compound; system; functional; remark; isotropic hf interaction constant a of ⁶⁹Ga [MHz]; ⁶⁹Ga anisotropic hyperfine parameter b (A∥ = a + 2b) [MHz]
GaN; gallium monovacancy neighboring germanium incorporated on the gallium sublattice, charge +1, spin 3/2, about C1 symmetry, nucleus: Ga with 4 N at 1.93 to 1.94 Å, 3.89 Å from the atom with the most spin, mean of 3 alike; DD-PBE0 on HSE06 geometries; "the ground state is unsure; the isotropic part lacks core polarization"; -32.8; -0.42